aminated monoclinic HfO2(001), with 3.8 bridging NH2 and 3.8 bridging OH per nm², band of the O-H stretch of hydrogen-bonded OH bonded to two Hf (3 modes per cell) at the reacting site before the step N-H* + MoO2Cl2 → N-MoO2Cl* + HCl, 1.1 nm² cell / DFT (PBEsol) / avg. bond length (stretching bonds): 1.020 Å
a-SiO2 (4.1 OH/nm²), band of the C-C stretch of CH3 bonded to C (mixed with the C-C stretch of CH2 bonded to C and Si; one mode per cell) at the reacting site after the step O-H* + O-Si(nPr)Cl2* → (O)2Si(nPr)Cl* + HCl (earlier: Si(nPr)Cl3 binds at O-H and loses Cl as HCl), A_cell = 1.5 nm² / rev-vdW-DF2 (remark: one small patch, and a learned potential made the glass; the product may have lower forms) / avg. bond length (stretching bonds): 1.529 Å
a-InGaZnO4 (6.9 OH/nm²), band of the O-H stretch of OH bonded to two Zn (one mode per cell) at the reacting site before the step O-H* + SiH3(NiPr2) → O-SiH3* + HNiPr2, A_cell = 1.2 nm² / rev-vdW-DF2 (remark: one small patch, and a learned potential made the glass) / avg. bond length (stretching bonds): 0.982 Å
(0001) face of beta-Si3N4 carrying 6.0 OH sites and 6.0 NH sites per nm², band of the symmetric C-H stretch of CH3 bonded to N (6 modes per cell) at the reacting site after the step O-H* + Hf(NMe2)4 → O-Hf(NMe2)3* + HNMe2, A_cell = 1.5 nm² / r2SCAN+rVV10 (remark: the product may have lower forms) / avg. bond length (stretching bonds): 1.100 Å / Cartesian harmonic force constant k coupling the two atoms along their bond: 27.8 eV/Å²
adsorbate-free Ir(111), band of the antisymmetric C-H stretch of CH3 bonded to Al and Ir (the lower in wavenumber of 2 such; one mode per cell) at the reacting site before the step Cl* + AlMe2* → AlMe2Cl (earlier: AlMe2Cl monomer dissociates at its bond to Cl), A_cell = 1.0 nm² / rev-vdW-DF2 / avg. bond length (stretching bonds): 1.109 Å
bare p(2x2) Ge(100) slab with buckled Ge–Ge dimers, band of the C-H stretch of CH3 bonded to N (the highest in wavenumber of 3 such; 3 modes per cell) at the reacting site after the step Hf(NMe2)4 → Hf(NMe2)3* + NMe2*, A_cell = 1.3 nm² / r2SCAN+rVV10 (remark: the product may have lower forms) / avg. bond length (stretching bonds): 1.100 Å / Cartesian harmonic force constant k coupling the two atoms along their bond: 27.7 eV/Å²
adsorbate-free Ru(0001), band of the symmetric Co-C stretch of CH bonded to two C and Co (one mode per cell) at the reacting site after the step CoCp(CO)2 → Co(C5H5)(CO)* + CO*, A_cell = 1.0 nm² / rev-vdW-DF2 (remark: the product may have lower forms) / avg. bond length (stretching bonds): 2.074 Å
H–Si(100)(2×1) with one Si–H bond per dimer atom, band of the symmetric C-H stretch of CH3 bonded to C (6 modes per cell) at the reacting site after the step Si-H* + Mo(NtBu)2(NMe2)2 → Si-Mo(NtBu)2(NMe2)* + HNMe2, A_cell = 1.2 nm² / rev-vdW-DF2 (remark: the product may have lower forms) / avg. bond length (stretching bonds): 1.102 Å